DFT results

1. orthorhombic AlB4N5 (No. 44), neutral aluminum-on-boron antisite defect (Al_B) (site 2 of 2), periodic cell with 50 atoms: DFT-HSE06 mean radial shift ⟨Δr⟩ of the defect's first neighbours (negative if inward) 0.192 Å, maximum host-atom displacement 0.210 Å
2. orthorhombic K2Te3 (No. 62), substitutional sodium on the potassium site (Na_K), site fraction 1/24: DFT-r2SCAN calculated widest band gap in the vicinity of the Fermi level 0.843 eV, calculated occupied-unoccupied gap 0.843 eV
3. cubic Zr6AuGa (No. 200), neutral vacancy on the gallium sublattice (V_Ga), periodic cell with 32 atoms: DFT-r2SCAN mean radial shift ⟨Δr⟩ of the defect's first neighbours (negative if inward) 0.036 Å, maximum host-atom displacement 0.037 Å
4. trigonal Co2AlGe2 (No. 164), neutral vacancy on the cobalt sublattice (V_Co), supercell size: 30 atoms, reference: pure elements: DFT-PBEsol E_f 0.9 eV
5. monoclinic In3Ga5P7As (No. 8): HISS calculated widest band gap in the vicinity of the Fermi level 2.186 eV, calculated occupied-unoccupied gap 2.186 eV
6. monoclinic Mg3Zn5S5Se3 (No. 6), substitutional chlorine on the selenium site (Cl_Se) (site 3 of 3), site fraction 1/6: DFT-PBEsol substitutional energy 1.1 eV
7. monoclinic GaAlB2P4 (No. 8), (010) facet, 8.7 Å thick film: DFT-r2SCAN surface energy 1.0 J/m²
8. monoclinic Y2CrMoCSi2 (No. 8), substitutional vanadium on the chromium site, site fraction 1/4: DFT-HSE06 electronic DOS in a window of about ±0.4 eV centered on the Fermi energy 0.259 states/eV per atom
9. orthorhombic LaRhIn2 (No. 63), substitutional cobalt on the rhodium site (Co_Rh), site fraction 1/8: DFT-r2SCAN substitutional energy 1.7 eV
10. marcasite-type NiAs2, (100) facet, 11.8 Å thick film: PET-OMat-S (machine-learned potential) surface energy 1.2 J/m²
11. rhombohedral Hf4InTe8 (No. 166), neutral indium self-interstitial (In_i), supercell size: 26 atoms, reference: pure elements: DFT-PBEsol E_f 0.4 eV
12. hexagonal TiS2 (No. 186), free-standing 2D crystal, number of layers: 1: r²SCAN+D3(BJ) cleavage energy Ecl 0.4 J/m²
13. monoclinic BeSb2 (No. 15): DFT-HSE06 calculated widest band gap in the vicinity of the Fermi level 0.638 eV, calculated occupied-unoccupied gap 0.638 eV
14. orthorhombic WP, (010) facet, 8.1 Å thick film: DFT-r2SCAN surface energy 2.2 J/m²
15. trigonal Al2Si2P3Br3 (No. 157), free-standing 2D crystal, 2L: r²SCAN+D3(BJ) average nearest-neighbour interatomic distance 2.233 Å, height difference Δz between the highest and lowest atoms 11.24 Å, average spacing between adjacent layers 7.342 Å
16. orthorhombic TiMn2Pt3 (No. 65), (010) facet, 5.9 Å thick film: r²SCAN+SOC (remark: not the ground state; doubtful: it includes the strain energy of another functional's geometry) surface energy 2.0 J/m²